First-principles data

- Cr_i in amorphous Si₃N₄, defect charge 0, energetically preferred site of each cell, arithmetic mean over cells: r2SCAN meta-GGA (remark: a learned potential made the glass; the guest binds to a flaw of the glass in some cells) Bader effective charge of Cr, positive for electron loss 1.31 e, net spin moment 4 Bohr magnetons